Q: What does LAK give for a neutral Mn vacancy in β-MnO2 [P42/mnm] (24-atom cell)?
A: The density of states within about 0.4 eV of the Fermi energy is 0.445 states/eV per atom, the spin polarisation in the vicinity of the Fermi level is -25.16 %, the total magnetization of the cell is 4.334 μ_B and the maximum local spin moment is 2.683 μ_B.

Q: What does DFT-PBE give for La substituting for Y in YAl2 [Fd-3m] (1 in 8) (remark: doubtful)?
A: The density of states within about 0.4 eV of the Fermi energy is 0.515 states/eV per atom.

Q: What does DFT (LDA) give for a phosphorus dopant on a sulfur site in 1T-NbS2 ((0001)-oriented, in-plane biaxial strain of +1%, 1 of 18 sites doped)?
A: The density of states within about 0.4 eV of the Fermi energy is 0.518 states/eV per atom.

Task: estimate the PBE+D3(BJ) result for monoclinic SnNbSe4 [P2/m, No. 10].
Answer: density of states within about 0.4 eV of the Fermi energy 0.416 states/eV per atom